DFT (PBE) predicts that AlB5P6 in Cm has a ⟨dNN⟩ (B site, 4-fold coordination) of 2.004 Å.